Computed values

MgCd2In2As2Se2S (space group Imm2) by r²SCAN → ΔHf -0.76 eV per atom
Ba2SrC4N2 (space group P2_1/c) by r²SCAN → ΔHf -0.57 eV per atom
aluminum monotelluride (space group R3m) by r2SCAN+rVV10 → ΔHf -0.44 eV per atom
monoclinic manganese metavanadate by r2SCAN+U → ΔHf -2.33 eV per atom; vs measured: formation enthalpy = -477.9 kcal/mol (298 K, calorimetry)